bond-breaking step HCOOH* → CHOH* + oxygen adatom on molybdenum (321) with a preadsorbed C$_6$H$_6$ density of 1.2 nm⁻², 1.67 nm² cell | optB88-vdW//rev-vdW-DF2 (remark: the same calculation in rev-vdW-DF2 missed its lab check on clean surfaces' barriers; any barrier to entering the layer is left out) | energy of the transition state relative to the gas-phase reactant: -1.35 eV
formation of HCO* and OH* from HCOOH* on iridium (111) precovered with CO at an areal density of 7.8 × 10¹⁴ cm⁻², 1.03 nm² cell | optB88-vdW//rev-vdW-DF2 (remark: the same calculation in rev-vdW-DF2 missed its lab check on clean surfaces' barriers; the layer rearranges into a higher form than its reference, and a lower one may exist; any barrier to entering the layer is left out) | energy of the transition state relative to the gas-phase reactant: 0.14 eV
reaction Ru(cymene)(chd)* → Ru(cyclo[CH2CHCHCHCHCH])(cymene)* + H* on Ru(10-15) precovered with 5.9 NH per nm², 1.69 nm² cell, chd: 1,3-cyclohexadiene, cymene: p-cymene | optB88-vdW//rev-vdW-DF2 (remark: the same calculation in rev-vdW-DF2 missed its lab check on clean surfaces' barriers; the layer rearranges into a higher form than its reference, and a lower one may exist; the search may have missed a lower arrangement of the layer) | energy of the transition state relative to the gas-phase reactant: -2.04 eV | energy of the transition state less that on the clean surface, both relative to the gas: 3.32 eV
surface step Al(CH$_3$)$_2$Cl(ads) → Al(CH$_3$)Cl(ads) + CH$_3$(ads) on Al/Ni-terminated NiAl(110) with a preadsorbed Cl coverage of 7.5 nm⁻², 0.94 nm² cell | rev-vdW-DF2 (remark: this method missed its lab check on clean surfaces' barriers; only an estimate, as no saddle converged) | energy of the transition state relative to the gas-phase reactant: 0.46 eV | energy of the transition state less that on the clean surface, both relative to the gas: 1.35 eV
the reaction Si3H8* → SiH3SiHSiH3* + H* on Si-terminated NiSi2(111) precovered with 5.2 CH2CHCH2 per nm², 1.15 nm² cell | RPBE//rev-vdW-DF2 (remark: the layer has a lower arrangement that the search missed; the surface itself rearranges; the layer rearranges into a lower form than its reference; the search may have missed a lower arrangement of the layer; the barrier may be too low, as DFT didn't follow the whole path) | energy of the transition state relative to the gas-phase reactant: 2.20 eV
the reaction SiCl2I2* → SiCl2I* + I* on Si/Ti-terminated Ti5Si3(0001) | optB88-vdW//rev-vdW-DF2 (remark: the same calculation in rev-vdW-DF2 missed its lab check; the program warned about an electronic state; it probably has a faster way to split; a reactant or product has no intact minimum) | energy of the transition state relative to the gas-phase reactant: -2.92 eV
BH$_2$F* → BH$_2$* + F* on Pt(111) | rev-vdW-DF2 (remark: this method missed its lab check; only an estimate, as no saddle converged; a reactant or product has no intact minimum) | energy of the transition state relative to the gas-phase reactant: -0.04 eV
the reaction Ti(N(CH3)2)2Cl2* → Ti(N(CH3)2)Cl2* + N(CH3)2* on Si-terminated C54-TiSi2(111) precovered with 7.3 CH3 per nm², 1.36 nm² cell | r2SCAN+rVV10//rev-vdW-DF2 (remark: the same calculation in rev-vdW-DF2 missed its lab check on clean surfaces' barriers; the layer has a lower arrangement that the search missed; the surface itself rearranges; counts from the reactant's rearranged layer; the top may be too high, as its layer is in a higher form than the reactant's; may include a further rebuilding of the surface; a lower path, on which other bonds change too, may exist) | energy of the transition state relative to the gas-phase reactant: 2.88 eV
reaction Co(iPr-amd)2* → Co(CH3CH(CH3)NC(CH3)NC(CH3)CH3)(iPr-amd)* + H* on Co/Si-terminated CoSi(100) precovered with 0.6 iPr-amd per nm², 1.56 nm² cell, iPr-amd: N,N'-diisopropylacetamidinate | optB88-vdW//rev-vdW-DF2 (remark: the same calculation in rev-vdW-DF2 missed its lab check on clean surfaces' barriers; DFT didn't follow the whole path) | energy of the transition state relative to the gas-phase reactant: -1.64 eV | energy of the transition state less that on the clean surface, both relative to the gas: 1.96 eV
the reaction SiH3N(CH3)2* → N(CH3)2* + SiH3* on Ni-terminated δ-Ni2Si(100) (axes b < a < c) precovered with 5.7 Cl per nm², 1.05 nm² cell | r2SCAN+rVV10//rev-vdW-DF2 (remark: the same calculation in rev-vdW-DF2 missed its lab check on clean surfaces' barriers; the layer rearranges into a higher form than its reference, and a lower one may exist) | energy of the transition state relative to the gas-phase reactant: -1.33 eV | energy of the transition state less that on the clean surface, both relative to the gas: 0.29 eV
reaction CO* → C* + O* on Al/Co-terminated CoAl(110) precovered with 6.6 CO per nm², 0.91 nm² cell | RPBE//rev-vdW-DF2 (remark: the layer rearranges into a higher form than its reference, and a lower one may exist; any barrier to entering the layer is left out) | energy of the transition state relative to the gas-phase reactant: 1.14 eV
reaction Rh(acac)(cod)* → Rh(acac)* + cod* on Rh(211) precovered with 7.9 O per nm², 1.78 nm² cell, acac: acetylacetonate, cod: 1,5-cyclooctadiene | optB88-vdW//rev-vdW-DF2 (remark: the same calculation in rev-vdW-DF2 missed its lab check on clean surfaces' barriers; the surface itself rearranges; any barrier to entering the layer is left out; DFT didn't follow the whole path) | energy of the transition state relative to the gas-phase reactant: -0.72 eV